a-InGaZnO (In:Ga:Zn = 1:1:4), O atom (bonded to 3 In; 3.98 Å from the defect) at interstitial H (charge +1; as a hydroxyl; nearest metals Zn at 2.4 Å, Zn at 2.5 Å, Zn at 2.5 Å, Zn at 2.7 Å and In at 3.2 Å) by LAK on r2SCAN geometries (remark: such values missed their lab check; a learned potential made the glass) → quadrupole coupling C_Q of ¹⁷O 3.63 MHz
hydroxyl-terminated wurtzite ZnO(0001) with bridging OH at a surface density of 5.6 nm⁻², N atom (in NH2; bonded to 2 H, and to 2 Zn of the surface) of the adsorbed product of the step OH* + NH3 → NH2* + H2O, adsorption density 0.92 nm⁻² by HSE06 ΔSCF on r2SCAN+rVV10 geometries (remark: not checked against measurements; the slab has an unscreened polarization field; the product may have lower forms) → core-level N 1s binding-energy shift (relative to N bonded to 3 H in gaseous NH3) -4.24 eV
4H-SiC (P63mc), vanadium substitutional on Si, 4H polytype, charge -1, spin 1, on the quasi-cubic site of Si, about C3v symmetry, nucleus: C with 3 Si at 1.84 to 1.85 Å and 1 V at 2.03 Å, 2.03 Å from the atom with the most spin, mean of 3 alike by r2SCAN on HSE06 geometries → net spin on the atom (in its Voronoi cell) 0.002 electrons
cubic (zinc blende) Al0.67Sc0.33N with 2.08% cation substitution by Zn and 2.08% anion substitution by O, σ = 0, single SQS configuration, Al31Sc16ZnN47O by DFT-LDA (remark: not checked against measurements) → lattice constant a 4.498 Å
the aqueous conversion of [Pt(C3H3O4)(H2O)3]⁺ (square planar, singlet, ligand bound by 1 carboxyl O, protonated at carboxyl O) to [Pt(C3H3O4)(H2O)2]⁺ (square planar, singlet, ligand bound by 2 carboxyl O, protonated at carboxyl O), balanced by liquid water; ligand, in any protonation state: malonate by ωB97M-V/SMD//B3LYP-D4 with no outer waters (remark: not checked against measurements) → standard Gibbs energy change at 25 °C 2.8 kJ/mol
SiO2 on a Si(001) substrate, Si dangling bond (backed by three Si, a centre of the Pb family) near the interface, 0.9 Å into the Si from interface 1, total charge 0, reaction: Si-F + H2O → Si-OH + HF by r2SCAN + harmonic transition-state theory (remark: one path at one site in one model; the products have a lower arrangement; only H's modes are counted, with one too many at the saddle; no tunnelling; not checked against measurements) → kinetic isotope effect on the reverse rate, hydrogen over deuterium (at 125 °C) 1.9, kinetic isotope effect on the reverse rate, hydrogen over deuterium (at 400 °C) 1.5
gaseous GeF4(OH2), name: aquatetrafluorogermanium by binary-encounter-Bethe (BEB) theory on G0W0 levels//ωB97X-D3(BJ) (remark: not checked against measurements) → total electron-impact ionization cross section at 200 eV 8.65 Å², total electron-impact ionization cross section at 500 eV 5.68 Å², total electron-impact ionization cross section at 1000 eV 3.60 Å²
m-HfO2, W at an interstitial site, M_tot = 1 μ_B at q = +1, M_tot = 0 μ_B at q = 0 by r2SCAN meta-GGA (remark: the spin is unsure; the host also self-traps holes; such values missed their lab check) → emission width at 0 K (hole capture at charge 0) 0.46 eV
breaking of the Ti-O bond by HF(aq) in titanium silicate modeled as the cluster TiF3-OSi(OH)3, 3 extra explicit H2O, [etchant] = 1 M, incoming ligand coordinates to the metal first by PBE0-D3(BJ)/SMD//B3LYP-D4 (remark: this method missed its lab check; the metal has fewer neighbors than in many solids, so may react far more easily than its film; the metal may hold too few waters; ωB97M-V's barriers on metals are below measured ones; forms with a further bridge, which can be much lower, were left out) → Gibbs energy barrier at 25 °C (largest rise from the reactants or any minimum reached first) 32.9 kJ/mol, log10 of the Eyring rate per bond in s⁻¹ (25 °C, 1 mol/L of etchant) 7.0
(100)-oriented Si0.5Ge0.5 with a 2×1 surface whose dimer atoms each carry one Cl, etch step (*Si)2GeCl2 + HCl(g) → (*Si)GeCl3 + *SiH (HCl breaking the Ge-Si back bond; once the site has reacted with 1 HCl), Ge site with initial bond lengths Ge-Cl 2.17, 2.19 Å and Ge-Si 2.41, 2.43 Å, breaking the 2.43 Å bond, 1.22 nm² cell by r2SCAN+rVV10 (remark: not checked against measurements; includes the strain of a crowded layer; one random arrangement of the alloy) → adsorption energy before reaction (negative if bound) -0.21 eV, reaction energy (from the separated reactants to the product) -0.43 eV
OsAl (Pm-3m), Si diffusion by exchange with a vacancy, Si_Os + V_Os start, lowest-energy pair with Si on the Al site, rich limits from the elemental phases or spontaneous vacancy formation, competing phases ignored by RPBE on r2SCAN geometries (remark: the same calculation in r2SCAN missed its lab check; an upper bound; diffusion in real samples may be far faster) → activation energy of diffusion with equilibrium vacancies (Os-rich) 2.69 eV, activation energy of diffusion with equilibrium vacancies (Al-rich) 1.97 eV
clean (010)-oriented NiSi surface (Pnma convention, b shorter than a and c), C atom (bonded to H, 2 C and Ru; one of 5 alike) of intact adsorbed RuCp2, adsorption density 0.89 nm⁻² by r2SCAN ΔSCF on r2SCAN+rVV10 geometries (remark: not checked against measurements; the thin slab distorts; the surface is metastable, as it has a lower form; partly dissociated, with a bond stretched by over 18%) → core-level C 1s binding-energy shift (relative to C bonded to H, 2 C and Ru in gaseous RuCp2, after adding the adsorbate-free surface's work function) -0.46 eV, initial-state part of the C 1s shift (relative to C bonded to H, 2 C and Ru in gaseous RuCp2, after adding the adsorbate-free surface's work function) 1.67 eV, final-state (screening) part of the C 1s shift (relative to C bonded to H, 2 C and Ru in gaseous RuCp2, after adding the adsorbate-free surface's work function) -2.13 eV